Within LDA, Co2HfGa in No. 123 (remark: doubtful: it includes the strain energy of another functional's geometry) is found to have a CoGa–CoHf mixing energy (Pm-3m endmembers as reference) of -90.03 meV per atom.